Calculated properties

TPSS predicts that KScHf2O6 in Amm2 has a calculated electronic band gap of 3.59 eV.
When RuAl (Pm-3m) is measured, the formation enthalpy is -120 kJ/mol, or -0.64 eV/atom. PBE predicts that CsCl-type RuAl has a formation enthalpy of -0.64 eV/atom.